Calculated properties

BaMnPAs [I4/mmm] / SevenNet-0 (machine-learned potential) (remark: without LO-TO splitting) / highest zone-center phonon frequency 312 cm⁻¹
WRe [Cmmm] / EAM (force field) (remark: without LO-TO splitting) / highest zone-center phonon frequency 213 cm⁻¹